Simulation summary

Crystal  Case  Functional  Remark  Change in s-orbital occupation in the atomic sphere relative to the same atom in the defect-free structure
amorphous InGaZnO4 of low density (5.24 g/cm³)  Ga atom (with a share of the trapped electrons; neighbours O at 1.89, 1.97 and 2.03 Å; nearest metal Zn at 2.46 Å; 2.71 Å from the defect) at interstitial H (charge -1; as a hydroxyl; nearest metals In at 2.6 Å, In at 2.6 Å, Ga at 2.7 Å, Ga at 2.8 Å and In at 2.8 Å)  r2SCAN  a learned potential made the glass; metals trap two of the electrons, and in HSE06 such forms are almost never as stable as charge +1  0.16